copper(I) tetracyanoborate (CuBC4N4) [No. 215], fluorine-on-carbon substitution, substitution level 1/16 by r2SCAN meta-GGA (remark: doubtful: this method may have relaxed the cell to another structure than the given one) -> substitution energy E_sub 2.0 eV